At the DFT (r2SCAN) level, intermetallic HfNbGa6 (space group No. 123) shows a bulk modulus K of 125 GPa.